Computed values

Crystal & Space group & Method & Result \\
\hline
CuNi3O4 & Cmmm & HSE06 hybrid DFT & largest absolute integrated magnetization in any Ni atomic sphere 1.68 μB; largest absolute integrated magnetization in any Cu atomic sphere 0.72 μB \\
CuCoCrF6 & P-31c & HSE06 hybrid DFT & largest absolute integrated magnetization in any Co atomic sphere 2.66 μB; largest absolute integrated magnetization in any Cr atomic sphere 2.47 μB \\